Simulation summary

crystal; symmetry; system; method; remark; E_vac − E_VBM [eV]
Zn3SeTe2; Cc; (010) slab, 6.3 Å thick layer; DFT (r2SCAN); -; 5.48
Cd5ZnSe6; P31m; (10-10) slab, 6.4 Å thick layer; hybrid DFT (HSE06); -; 6.33
Pb3S2Se; P21/m; (010) surface, 12.0 Å film; GAM; -; 4.28
SrOs2O6; P-31m; (10-11) surface, 6.8 Å film; r2SCAN+D3(BJ); -; 4.11
InCrS3; -; two-dimensional crystal; DFT (PBEsol); doubtful: this method may have relaxed the cell to another structure than the given one; 5.98
ordered MoSe0.5Te1.5; Cm; two-dimensional crystal, 3-layer; DFT (LDA); doubtful; 5.37
ordered In0.5Ga0.5P0.25Sb0.75; P3m1; (11-20) slab, 6.5 Å thick layer; DFT (r2SCAN); -; 5.19
AgBi2Se3Cl; P21/m; (010) surface, 10.2 Å film; DFT (r2SCAN); -; 5.28
NaLiSeO4; I-4; (100) slab, 13.2 Å thick layer; TASK; -; 7.84
GaAl2As3; Cmc2_1; (110) slab, 12.0 Å thick layer; PBEsol+D3(BJ); -; 5.25
GaSBr; Pmn2_1; two-dimensional crystal, number of layers: 1; DFT (LDA); -; 6.40
SrCaNF; R3m; (11-20) slab, 7.2 Å thick layer; r2SCAN+SOC; -; 2.58